HfSiO4 (I41/amd), F on O's site next to Si on Hf's site, charge +2, spin 1/2, about C1 symmetry, nucleus: Si with 4 O at 1.57 to 1.67 Å, 1.67 Å from the atom with the most spin
functional: PBEsol on HSE06 geometries
remark: the isotropic part lacks core polarization
²⁹Si isotropic hyperfine coupling constant: 24.2 MHz
²⁹Si anisotropic HFCC A_aniso (A∥ = A_iso + 2A_aniso): -0.48 MHz